Q: What does r²SCAN give for Cr4 P2 Zr1 (space group P4₂/mnm, tetragonal)?
A: The crystal density is 6.32 g cm⁻³, the energy relative to competing phases is 51 meV per atom, the cohesive energy per atom is 4.34 eV atom⁻¹ and the DOS at EF is 0.08 per eV per atom.

Q: What does r²SCAN+rVV10 give for Ag1 Na1 O2 (space group C2/m, monoclinic)?
A: The crystal density is 5.36 g cm⁻³, the energy relative to competing phases is 28 meV per atom and the cohesive energy per atom is 3.32 eV atom⁻¹.

Q: What does r²SCAN+U give for F3 Ni1 (space group P-1, triclinic)?
A: The crystal density is 4.49 g cm⁻³ and the energy relative to competing phases is 9 meV per atom.

Q: What does r²SCAN give for Ba2Bi2O7 (space group Imma)?
A: The crystal density is 7.39 g cm⁻³ and the cohesive energy per atom is 4.42 eV atom⁻¹.

Q: What does r²SCAN give for CuPS3 (space group P42/mnm)?
A: The crystal density is 3.00 g cm⁻³, the energy relative to competing phases is -7 meV per atom and the cohesive energy per atom is 3.54 eV atom⁻¹.

Q: What does r²SCAN give for LiLuIn (space group P63/mmc)?
A: The crystal density is 7.31 g cm⁻³, the cohesive energy per atom is 3.14 eV atom⁻¹ and the DOS at EF is 0.63 per eV per atom.

Task: estimate the r²SCAN result for F6 K1 Na1 Pd1 (space group P4/nmm, tetragonal).
Answer: crystal density 3.22 g cm⁻³, energy relative to competing phases 21 meV per atom and cohesive energy per atom 3.53 eV atom⁻¹

Task: estimate the r²SCAN+rVV10 result for Ag3 K3 Sb2 (space group R-3m, rhombohedral).
Answer: crystal density 4.72 g cm⁻³, energy relative to competing phases -15 meV per atom and cohesive energy per atom 2.63 eV atom⁻¹

Q: What does r²SCAN give for As3 Cu6 Na1 (space group Cm, monoclinic)?
A: The crystal density is 6.10 g cm⁻³, the energy relative to competing phases is 24 meV per atom, the cohesive energy per atom is 3.42 eV atom⁻¹ and the DOS at EF is 0.31 per eV per atom.

Task: estimate the r²SCAN result for Eu1 O6 Sr1 Zr2 (space group Imm2, orthorhombic).
Answer: crystal density 6.21 g cm⁻³, energy relative to competing phases 8 meV per atom and cohesive energy per atom 6.81 eV atom⁻¹

Q: What does optB86b-vdW give for beta-AgBiSe₂?
A: The crystal density is 8.01 g cm⁻³.
Experiment gives AgBiSe2 (room-temperature phase, hexagonal, P-3m1) a density of 7.94 g/cm³ (298 K, X-ray).

Q: What does r²SCAN give for Hg2 In2 K1 (space group I4/mmm, tetragonal)?
A: The crystal density is 7.69 g cm⁻³, the energy relative to competing phases is 26 meV per atom, the cohesive energy per atom is 1.52 eV atom⁻¹ and the DOS at EF is 0.44 per eV per atom.